[LAK + Boltzmann transport with a constant mean free path] Cu4TlS3 [P4/mmm, No. 123], crystal structure from r2SCAN (remark: the same calculation in r2SCAN missed its lab check; so anisotropic that a polycrystal's value can lie far from the mean): initial slope dρ_H/dB of the ordinary Hall resistivity for B ∥ a at 295 K (negative if electron-like) = 6.29 ×10⁻¹⁰ m³/C, ordinary weak-field Hall coefficient at 295 K with the field along the c axis (negative for electron-like carriers) = 7.71 ×10⁻¹⁰ m³/C, ordinary Hall coefficient R0 in the weak-field limit at 295 K, averaged over directions (negative for electron-like carriers) = 6.76 ×10⁻¹⁰ m³/C
[r2SCAN] O vacancy occupied by two H atoms in amorphous InGaZnO4 with a cooling rate of 270 K ps⁻¹, electron chemical potential at the CBM, 8 sampled sites that can bind excess electrons (remark: a learned potential made the glass; not checked against measurements): percentage of sites whose stable charge state is +2 = 100 %